{"compound": "atomic H overlayer on Pd(111)", "system": "10.1 H atoms/nm²", "method": "r2SCAN+rVV10 on rescaled rev-vdW-DF2 geometries", "remark": "the same calculation in rev-vdW-DF2 missed its lab check on pure metals", "ΔE_ads per H atom referenced to ½ H₂(g), exothermic negative [eV]": -0.65}
{"compound": "a layer of atomic H on the Mo(111) surface", "system": "15.5 H atoms/nm²", "method": "r2SCAN+rVV10 on rescaled rev-vdW-DF2 geometries", "remark": "the same calculation in rev-vdW-DF2 missed its lab check on pure metals", "ΔE_ads per H atom referenced to ½ H₂(g), exothermic negative [eV]": -0.57}